Simulation summary

SiC (space group No. 216), P substituting for C at the C-core Lomer edge dislocation, Burgers vector 1/2⟨110⟩, line along ⟨110⟩, glide plane (001), core structure: 5/7 ring, one defect per 12.3 Å of line / r²SCAN (remark: this method missed its lab check in Si; the crystal between the cell's cores is strongly sheared) / binding energy to the dislocation (positive if they attract, Fermi level 0.34 eV above the valence band) 1.39 eV / binding energy to the dislocation (positive if they attract, Fermi level 1.66 eV above the valence band) 1.39 eV
diamond cubic Si, Bi-S pair (Bi_Si–S_Si), net spin 0 μB at charge +1 and 1 μB at charge 0 / DD-r2SCAN (remark: it has rearranged away from the named sites; such values missed their lab check) / vertical emission energy if radiative (electron capture at charge +1) 0.14 eV / vertical photoionization energy (electron release from charge 0) 0.22 eV / vertical emission energy if radiative (hole capture at charge 0) 0.93 eV / vertical photoionization energy (hole release from charge +1) 1.01 eV